Calculated properties

When a complex of interstitial C and Ga at the Si position in 4H-SiC (4H polytype, charge 0, spin 1/2, on the quasi-cubic site of Si, about Cs symmetry, nucleus: C with 4 Si at 1.86 to 1.90 Å, 3.02 Å from the atom with the most spin, mean of 2 alike) is calculated with HSE06 hybrid DFT, the A(¹³C) principal value (smallest in magnitude) is 9.46 MHz, the ¹³C hyperfine principal value A_2 (intermediate in magnitude) is 9.55 MHz, the ¹³C hyperfine principal value A_zz (largest in magnitude) is 15.2 MHz and the core-polarization contribution to the ¹³C isotropic hyperfine coupling constant is -1.57 MHz.
We ran HSE06 hybrid DFT on a complex of a S substitutional and a Be substitutional in cubic diamond (C) (charge -1, spin 1/2, about Cs symmetry, nucleus: C with 3 C at 1.51 to 1.55 Å and 1 S at 1.70 Å, 1.7 Å from the atom with the most spin, mean of 2 alike) and found that its A(¹³C) principal value (smallest in magnitude) is 65.8 MHz, its ¹³C hyperfine principal value A_2 (intermediate in magnitude) is 67.1 MHz, its ¹³C hyperfine principal value A_zz (largest in magnitude) is 79.3 MHz and its core-polarization contribution to the ¹³C isotropic hyperfine coupling constant is -1.91 MHz.